Li3CrF6 in C2/m by r²SCAN+U → volume 10 Å³/atom
Y2InS4 in Fd-3m by r²SCAN → volume 26 Å³/atom
Sr2NbMoO6 in P21/c by r²SCAN+U → volume 13 Å³/atom
FeCuBaO3 in C2/c, monoclinic by r²SCAN → volume 15 Å³/atom
ZrAl3BeN5 in R3m, rhombohedral by r²SCAN → volume 10 Å³/atom
MnNiMg4Li2O8 in C2/m, monoclinic by r²SCAN+rVV10 → volume 9 Å³/atom
ReNiBa2O6 in Fm-3m, cubic by r²SCAN+U → volume 13 Å³/atom
WScB4 in Cmmm, orthorhombic, no spin by r²SCAN → volume 9 Å³/atom